compound; case; functional; remark; bond length Cl-Ti [Å]; bond length Cl-Zn (to the surface) [Å]; height above the adsorbate-free surface's top heavy atom [Å]
bare wurtzite ZnO(10-10); "Cl atom (in Cl2Ti; bonded to Ti, and to Zn of the surface) of the adsorbed product of the step TiCl3* → TiCl2* + Cl* (earlier: TiCl4 dissociates at its bond to Cl), coverage 0.75 per nm²"; r2SCAN+rVV10; the product may have lower forms; 2.48; 2.34; 1.8